| Crystal | Case | Functional | Remark | Net Rh growth per cycle (200 °C) [atoms/nm²] |
|---|---|---|---|---|
| thermal ALD of rhodium films on Rh(111) from RhH(PF₃)₄, with (CH₃)₂NNH₂ as the second reactant | doses: 10 Pa for 2 s then 100 Pa for 10 s, with 5 s purges | a mean-field microkinetic model on rev-vdW-DF2 (worse than guessing on published processes) | this model missed its lab check; self-limited growth, with solid Rh2P favoured; the precursor alone deposits more if its residues can form a compound; not yet steady; growth that counts as self-limited may still rise with the dose | 0.56 |